First-principles data

Sn$_5$Si$_9$ in Cm, #8, Ga dopant on a Si site (GaSi) (site 4 of 9), on 1 of 27 sublattice sites by DFT-LDA -> density of states within about 0.4 eV of the Fermi level 0.094 states/eV per atom
γ-lithium aluminum oxide (0 0 1) surface, 7.8 Å slab by PBEsol+D3 -> computed band gap 3.8 eV
CuAu-I-type NiMn by DFT (PBE) -> net magnetic moment 2.2 μB/atom
CrBr3 in R-3, sheet, 1 layer by LAK -> net magnetic moment 0.8 μB/atom